AlH3Br* dissociation to AlH3* + Br* on the (110) face of Al-terminated D0₂₃ (ZrAl3-type) ZrAl3
functional: RPBE//rev-vdW-DF2
remark: this method puts whole depositions too far uphill
reaction energy for separately adsorbed reactants and products: -0.38 eV

the reaction BH3* + Cl* → BH2* + HCl* on W(110)
functional: optB88-vdW//rev-vdW-DF2
remark: not checked against measurements
reaction energy for separately adsorbed reactants and products: 2.13 eV

cyclo[CH(SiCl2)CHCHCHCH]* -> (Cp)* + SiCl2* on Si/Ti-terminated Ti5Si3(0001)
functional: r2SCAN+rVV10//rev-vdW-DF2
remark: not checked against measurements; run without spin, with rev-vdW-DF2's change with spin added; the program warned about an electronic state
reaction energy for separately adsorbed reactants and products: -1.21 eV

Si3H8* → SiH3SiHSiH3* + H* on Ni/Si-terminated NiSi(111) with 1.9 acac per nm², 1.54 nm² cell, acac: acetylacetonate
functional: optB88-vdW//rev-vdW-DF2
remark: not checked against measurements; an adsorbed state may be short-lived
reaction energy for separately adsorbed reactants and products: -1.05 eV

scission of surface-bound CH3C into surface-bound CH3 and a carbon adatom on the Al/Ru termination of RuAl(110)
functional: optB88-vdW//rev-vdW-DF2
remark: not checked against measurements
reaction energy for separately adsorbed reactants and products: 0.61 eV

bare GaN(10-10), reaction H2O(g) → OH* + H* (dissociative adsorption; OH goes to the Ga atom and H to the N atom) at two top atoms that face each other across a trough (bare Ga and bare N), lateral cell area of 1.32 nm²
functional: HSE06-D3(BJ)//r2SCAN+rVV10
remark: not checked against measurements
product energy referenced to the separated reactants: -2.09 eV

the reaction CCH2CHCCCHCHC* → CH2CHCCCHCHC* + C* on Ir(100)
functional: r2SCAN+rVV10//rev-vdW-DF2
remark: not checked against measurements
reaction energy for separately adsorbed reactants and products: -0.39 eV

the reaction CH3C(O)O* + O* → CH2C(O)O* + OH* on Pt(111)
functional: optB88-vdW//rev-vdW-DF2
remark: not checked against measurements
reaction energy for separately adsorbed reactants and products: 0.68 eV

reaction N2H4* + Cl* → NH2NH* + HCl* on Rh(211) precovered with 5.6 Cl per nm², lateral cell area: 1.07 nm²
functional: RPBE//rev-vdW-DF2
remark: not checked against measurements
reaction energy for separately adsorbed reactants and products: 0.84 eV

CH3CHCH2* → CH2CHCH2* + H* on the Al-terminated NiAl(100) surface
functional: optB88-vdW//rev-vdW-DF2
remark: not checked against measurements
reaction energy for separately adsorbed reactants and products: -0.38 eV

bond-breaking step N2H4* → NH2NH* + hydrogen adatom on ruthenium (10-15) with a preadsorbed NH density of 8.9 nm⁻², lateral cell area: 1.35 nm²
functional: r2SCAN+rVV10//rev-vdW-DF2
remark: not checked against measurements
reaction energy for separately adsorbed reactants and products: -0.15 eV

the reaction CNH2* → NH2* + C* on Mo/Si-terminated tetragonal MoSi2(110)
functional: optB88-vdW//rev-vdW-DF2
remark: not checked against measurements
reaction energy for separately adsorbed reactants and products: -0.32 eV

Si(111), with one H on each top Si atom, etch step (*Si)2SiI2 + I(g) → (*Si)SiI3 + *Si• (I• breaking the Si-Si back bond; once the site has reacted with 1 HI), 1.15 nm² cell
functional: HSE06-D3(BJ)//r2SCAN+rVV10
remark: not checked against measurements; the path was followed in a higher electronic state; without the halogen atom's spin-orbit coupling
energy of reaction, separated reactants to product: -0.44 eV

diamond(001)-2×1, otherwise covered with H, reaction Br* + H* → HBr(g) (recombinative desorption) at the two atoms of one dimer (C-Br and C-H), lateral cell area of 1.01 nm²
functional: RPBE//r2SCAN+rVV10
remark: not checked against measurements; the surface rearranged as it relaxed
E_rxn to fully separated products: 2.41 eV

decomposition of chemisorbed or physisorbed CH3CHNCH3 to surface-bound CH3CNCH3 and H on Co/Si-terminated CoSi2(110)
functional: r2SCAN+rVV10//rev-vdW-DF2
remark: not checked against measurements
reaction energy for separately adsorbed reactants and products: -0.23 eV

hydroxylated (101) surface of α-cristobalite SiO2 with 4.9 single silanol groups nm⁻², etch step (*O)2(*S)SiF + HF(g) + NH3(g) → (*O)(*S)SiF2 + *OH + NH3(g) (HF breaking the Si-O back bond, with NH3 as the proton's relay; S in place of one of the site's O neighbours), A = 1.63 nm² per surface cell
functional: RPBE//r2SCAN+rVV10
remark: not checked against measurements; the product is barely a minimum
E(adsorbed products) − E(separated reactants): 0.35 eV

Ge(111) surface covered with adsorbed hydrogen, reaction GeCl4(g) + H* → GeCl3* + HCl(g) (exchange with a surface group; the two bonds swap partners) at a surface Ge atom, lateral cell area of 1.25 nm²
functional: RPBE//r2SCAN+rVV10
remark: not checked against measurements
reaction energy ΔE, separated reactants → separated products: 0.07 eV

borophosphosilicate glass with a 3:2:14 molar ratio of boron to phosphorus to silicon (model composition Si28B6P4O75), reaction P-O + CH3OH → P-OCH3 + H-O of one molecule with one P-O bond, lowest value found among bonds of this type
functional: r2SCAN on r2SCAN+rVV10 geometries
remark: the same calculation in r2SCAN+rVV10 missed its lab check on reaction energies; the glass is a bond-switching model
ΔE_rxn (vs. free molecule + empty glass, negative = favourable): -0.44 eV

elementary step cyclo[CH(SiI3)CHCHCHCH]* → C5H5* + SiI3* on Si-terminated ZrSi2(021) (axes c < a < b)
functional: r2SCAN+rVV10//rev-vdW-DF2
remark: not checked against measurements
reaction energy for separately adsorbed reactants and products: -0.56 eV

the reaction Cu(P(CH3)3)(Cp)* → Cu(cyclo[CCHCHCHCH])(P(CH3)3)* + H* on Al/Cu-terminated θ-CuAl2(101)
functional: rev-vdW-DF2
remark: this method puts whole depositions too far uphill; a bond is so stretched that an adsorbate may be little more than its pieces
reaction energy for separately adsorbed reactants and products: -0.12 eV

reaction tmm* → CH2C(CH)CH2* + H* on Hf/N-terminated HfN(100), tmm: trimethylenemethane
functional: optB88-vdW//rev-vdW-DF2
remark: not checked against measurements
reaction energy for separately adsorbed reactants and products: 0.74 eV

amorphous SrTiO3 network, reaction Ti-O + HCl → Ti-Cl + H-O of one molecule with one Ti-O bond, single site picked for low TS energy, d(Ti–O) = 1.8 Å, attacked Ti coordination 5 O, leaving O coordination 2 Ti + 1 Sr, angles to the bond at that O = 95°, 143°
functional: rev-vdW-DF2 on r2SCAN+rVV10 geometries
remark: the same calculation in r2SCAN+rVV10 missed its lab check on reaction energies; a learned potential made the glass; other bonds change too; the search is unsure in glasses with a metal; the molecule falls apart with no barrier; the attacked bond doesn't fully break
ΔE_rxn (vs. free molecule + empty glass, negative = favourable): -1.10 eV

amorphous Hf2Si2O5N2 network, reaction Hf-N + HCl → Hf-Cl + H-N of one molecule with one Hf-N bond, at one 2.55 Å bond picked as typical, with the attacked Hf bonded to 3 N and 3 O, and the leaving N to 2 Si and 2 Hf at angles of 94°, 97° and 132° to the bond
functional: PBE0-D3(BJ) on r2SCAN+rVV10 geometries
remark: the same calculation in r2SCAN+rVV10 missed its lab check on reaction energies; a learned potential made the glass; other bonds change too; the search is unsure in glasses with a metal; the molecule falls apart with no barrier; the attacked bond doesn't fully break; includes a lasting rearrangement of the glass
ΔE_rxn (vs. free molecule + empty glass, negative = favourable): -0.25 eV

otherwise H-covered Si(001)-2×1, with its top layer of Ge, reaction SnH2* → Sn* + H2(g) (elimination from an adsorbed fragment; the group's H leaves with one of its own H atoms) bridging the two atoms of one dimer (Ge and Ge), lateral cell size 2.36 nm²
functional: rev-vdW-DF2//r2SCAN+rVV10
remark: not checked against measurements
energy of the separated products relative to the initial state: -0.11 eV